DFT results

r2SCAN+rVV10 gives ZrVSb [P4/nmm] a formation energy per atom of -0.55 eV atom⁻¹.